Simulation summary

| formula | symmetry | theory | remark | result |
|---|---|---|---|---|
| Ag<sub>2</sub>HgGeTe<sub>2</sub>Se<sub>2</sub> | C2 | r²SCAN+SOC | The undoped crystal's own electrons and holes change the coefficient by 10 μV/K or more up to 10¹⁸ per cm³ at 300 K, up to 10¹⁹ at 600 K and up to 10²⁰ at 900 K, and the second set's often at heavier doping and lower temperature too. Those values, of which some even have their sign reversed, hang on the gap, and on giving electrons and holes the same relaxation time. r2SCAN usually makes a gap too narrow. HSE06 gives these bands a gap of 0.46 eV | S<sub>undoped</sub>(300 K) -168 μV K⁻¹; S<sub>undoped</sub>(600 K) -119 μV K⁻¹; S<sub>undoped</sub>(900 K) -119 μV K⁻¹ |
| beta-LiAsSe<sub>2</sub> | - | HSE06+SOC | - | undoped thermopower at 600 K with ∇T along the direction of best electrical conduction -648 μV K⁻¹; undoped thermopower at 900 K with ∇T along the direction of best electrical conduction -490 μV K⁻¹; Seebeck coefficient S of the undoped material at 600 K along the axis of second-highest conductivity -30 μV K⁻¹; Seebeck coefficient S of the undoped material at 900 K along the axis of second-highest conductivity -134 μV K⁻¹; thermopower S at 600 K (undoped, direction of third-highest electrical conductivity) 611 μV K⁻¹; thermopower S at 900 K (undoped, direction of third-highest electrical conductivity) 393 μV K⁻¹ |
| Dy1 Rh3 Si2 | P6/mmm, #191 | r²SCAN+SOC | The undoped crystal's own electrons and holes change the coefficient by 10 μV/K or more up to 10²¹ per cm³ at 300 K, up to 10²¹ at 600 K and up to 10²¹ at 900 K, and the second set's often at heavier doping and lower temperature too. Those values, of which some even have their sign reversed, hang on the overlap, and on giving electrons and holes the same relaxation time | S<sub>undoped</sub>(300 K) -3 μV K⁻¹; S<sub>undoped</sub>(600 K) -5 μV K⁻¹; S<sub>undoped</sub>(900 K) -6 μV K⁻¹ |
| Ba<sub>2</sub>ZnHfS<sub>5</sub> | Cmc2<sub>1</sub> | r²SCAN+SOC | The undoped crystal's own electrons and holes change the coefficient by 10 μV/K or more up to 10¹⁸ per cm³ at 900 K, and the second set's often at heavier doping and lower temperature too. Those values hang on the gap, and on giving electrons and holes the same relaxation time. r2SCAN usually makes a gap too narrow. HSE06 gives these bands a gap of 1.90 eV | intrinsic S<sub>aa</sub>(900 K) -649 μV K⁻¹; Seebeck coefficient along b at zero doping and T = 900 K 352 μV K⁻¹; S<sub>c</sub> (undoped, 900 K) -411 μV K⁻¹ |
| HgGeSe | P3m1 | r²SCAN+SOC | The undoped crystal's own electrons and holes change the coefficient by 10 μV/K or more up to 10¹⁹ per cm³ at 300 K, up to 10²⁰ at 600 K and up to 10²⁰ at 900 K, and the second set's often at heavier doping and lower temperature too. Those values, of which some even have their sign reversed, hang on the gap, and on giving electrons and holes the same relaxation time. r2SCAN usually makes a gap too narrow. HSE06 gives these bands a gap of 0.20 eV | S<sub>undoped</sub>(300 K) -38 μV K⁻¹; S<sub>undoped</sub>(600 K) -42 μV K⁻¹; S<sub>undoped</sub>(900 K) -48 μV K⁻¹ |
| Ba<sub>3</sub>TeS<sub>2</sub> | P-3m1 | r²SCAN+SOC | - | intrinsic S<sub>aa</sub>(900 K) -500 μV K⁻¹; S<sub>c</sub> (undoped, 900 K) -1054 μV K⁻¹ |
| PbSe<sub>2</sub> | I4/mcm | r²SCAN+SOC | The undoped crystal's own electrons and holes change the coefficient by 10 μV/K or more up to 10²⁰ per cm³ at 300 K, up to 10²⁰ at 600 K and up to 10²⁰ at 900 K, and the second set's often at heavier doping and lower temperature too. Those values, of which some even have their sign reversed, hang on the overlap, and on giving electrons and holes the same relaxation time. r2SCAN can close a real gap. HSE06 gives these bands no gap | intrinsic S<sub>aa</sub>(300 K) -25 μV K⁻¹; intrinsic S<sub>aa</sub>(600 K) -14 μV K⁻¹; intrinsic S<sub>aa</sub>(900 K) -7 μV K⁻¹; S<sub>c</sub> (undoped, 300 K) -31 μV K⁻¹; S<sub>c</sub> (undoped, 600 K) -50 μV K⁻¹; S<sub>c</sub> (undoped, 900 K) -64 μV K⁻¹ |
| MgB<sub>4</sub> | Pnma | r²SCAN+SOC | The undoped crystal's own electrons and holes change the coefficient by 10 μV/K or more up to 10¹⁸ per cm³ at 600 K and up to 10¹⁹ at 900 K, and the second set's often at heavier doping and lower temperature too. Those values hang on the gap, and on giving electrons and holes the same relaxation time. r2SCAN usually makes a gap too narrow. HSE06 gives these bands a gap of 0.67 eV | S<sub>undoped</sub>(300 K) 170 μV K⁻¹; S<sub>undoped</sub>(600 K) 64 μV K⁻¹; S<sub>undoped</sub>(900 K) 31 μV K⁻¹ |
| NdPdAs | P63/mmc | r²SCAN+SOC | The undoped crystal's own electrons and holes change the coefficient by 10 μV/K or more up to 10²⁰ per cm³ at 300 K, up to 10²¹ at 600 K and up to 10²¹ at 900 K, and the second set's often at heavier doping and lower temperature too. Those values, of which some even have their sign reversed, hang on the overlap, and on giving electrons and holes the same relaxation time. r2SCAN can close a real gap. In the DFT code and without spin-orbit coupling, HSE06 gives these bands no gap | S<sub>undoped</sub>(300 K) -8 μV K⁻¹; S<sub>undoped</sub>(600 K) -13 μV K⁻¹; S<sub>undoped</sub>(900 K) -15 μV K⁻¹ |
| Ba<sub>2</sub>ZrTiN<sub>4</sub> | P4mm | r²SCAN+SOC | The undoped crystal's own electrons and holes change the coefficient by 10 μV/K or more up to 10¹⁸ per cm³ at 900 K, and the second set's often at heavier doping and lower temperature too. Those values hang on the gap, and on giving electrons and holes the same relaxation time. r2SCAN usually makes a gap too narrow. HSE06 gives these bands a gap of 1.86 eV | S<sub>undoped</sub>(600 K) -406 μV K⁻¹; S<sub>undoped</sub>(900 K) -260 μV K⁻¹ |
| CaSc2Se4 | P2/m | r²SCAN+SOC | The undoped crystal's own electrons and holes change the coefficient by 10 μV/K or more up to 10¹⁸ per cm³ at 900 K, and the second set's often at heavier doping and lower temperature too. Those values hang on the gap, and on giving electrons and holes the same relaxation time. r2SCAN usually makes a gap too narrow. HSE06 gives these bands a gap of 1.42 eV | S<sub>undoped</sub>(600 K) -44 μV K⁻¹; S<sub>undoped</sub>(900 K) -81 μV K⁻¹ |
| Sr<sub>2</sub>Ca<sub>3</sub>Sb<sub>4</sub> | P2<sub>1</sub>/c | HSE06+SOC | - | thermopower S at 300 K (undoped, direction of third-highest electrical conductivity) 343 μV K⁻¹; thermopower S at 600 K (undoped, direction of third-highest electrical conductivity) 174 μV K⁻¹; thermopower S at 900 K (undoped, direction of third-highest electrical conductivity) 126 μV K⁻¹ |
| AsP3 | Cm | r²SCAN+SOC | The undoped crystal's own electrons and holes change the coefficient by 10 μV/K or more up to 10¹⁹ per cm³ at 300 K, up to 10²⁰ at 600 K and up to 10²⁰ at 900 K, and the second set's often at heavier doping and lower temperature too. Those values, of which some even have their sign reversed, hang on the gap, and on giving electrons and holes the same relaxation time. r2SCAN usually makes a gap too narrow. HSE06 gives these bands a gap of 0.55 eV | thermopower S at 300 K (undoped, direction of third-highest electrical conductivity) -410 μV K⁻¹; thermopower S at 600 K (undoped, direction of third-highest electrical conductivity) -299 μV K⁻¹; thermopower S at 900 K (undoped, direction of third-highest electrical conductivity) -253 μV K⁻¹ |
| beta1-Cu<sub>3</sub>Al | Fm-3m | r²SCAN+SOC | The undoped crystal's own electrons and holes change the coefficient by 10 μV/K or more up to 10²¹ per cm³ at 300 K, up to 10²¹ at 600 K and up to 10²¹ at 900 K, and the second set's often at heavier doping and lower temperature too. Those values hang on the overlap, and on giving electrons and holes the same relaxation time. r2SCAN can close a real gap | S<sub>undoped</sub>(300 K) 0 μV K⁻¹; S<sub>undoped</sub>(600 K) 0 μV K⁻¹; S<sub>undoped</sub>(900 K) 0 μV K⁻¹ |
| Ba2P7Br | P21/m | r²SCAN+SOC | - | S<sub>undoped</sub>(900 K) 121 μV K⁻¹ |
| W3MoSe8 | P-6m2 | HSE06+SOC | - | S<sub>undoped</sub>(600 K) -131 μV K⁻¹; S<sub>undoped</sub>(900 K) -28 μV K⁻¹ |